Calculated properties

a mean-field microkinetic model on rev-vdW-DF2 (worse than guessing on published processes) gives thermal ALD of CoSi2 on Co/Si-terminated CoSi2(110) from Co(acac)2, then SiH2Cl2 (doses: 10 Pa for 2 s then 100 Pa for 10 s, with 5 s purges, acac: acetylacetonate) (remark: this model missed its lab check; the model has no sink for the precursor's carbon, so any that stays limits growth; some by-products' volatility is assumed; saturation is unsure, as dense layers rebuild the surface; no growth of CoSi2, with solid SiO2 favoured; that may be false, as this functional puts deposition too far uphill; not yet steady) a net Co growth per cycle (400 °C) of 0.00 atoms/nm² and a net Si growth per cycle (400 °C) of 0.0061 atoms/nm².

a mean-field microkinetic model on rev-vdW-DF2 (worse than guessing on published processes) predicts that deposition of cobalt on Co(0001) by thermal ALD cycles of CoCl2/AlH3(N(CH3)3) (doses: 10 Pa for 2 s then 100 Pa for 10 s, with 5 s purges) (remark: this model missed its lab check; growth may be false or begin too cold, as the functionals may put it too far downhill; some by-products' volatility is assumed; saturation is unsure, as dense layers rebuild the surface; growth, off the film's composition, with solid C favoured; the co-reactant alone keeps depositing its own metal; the outcome rests on a by-product's vapour pressure, which is very unsure; growth may be false, as a reactant would probably just condense) has a net Co growth per cycle (200 °C) of 2.3 atoms/nm².